First-principles data

Within PBEsol, ZrHfO4 in P2/c is found to have a ⟨dNN⟩ (Hf site, 6-fold coordination) of 2.080 Å.

ZrI4 in P-43m was studied in CHGNet 0.3.0+D3(BJ) (machine-learned potential), where its average volume per atom equals 45.0 Å³/atom.

NiCoIn in P63/mmc was studied in PBE, where its magnetic moment equals 0.31 μB/atom.

perovskite CdVO3 was studied in LDA (remark: doubtful), where its average volume per atom equals 10.2 Å³/atom.

Within LDA, half-Heusler YPtBi (uniaxial ε_[001] = +1.6%, ε⊥ = 0) is found to have a theoretical bandgap of 0.00 eV.

A two-dimensional crystal of GaSbSeTe2 was studied in HSE06@PBE, where its theoretical bandgap equals 0.46 eV.

rock salt TlCl in Fm-3m was studied in PBE, where its hole effective mass (harmonic mean over directions) equals 0.525 m_0. Experimentally, TlCl (CsCl structure, Pm-3m) has a hole mass of 0.58 m_e (along parallel, polaron mass, X point).

In3PAsSb in Imm2 (biaxial ε∥ = +0.75%, (001) plane) was studied in TPSS, where its average volume per atom equals 30.5 Å³/atom.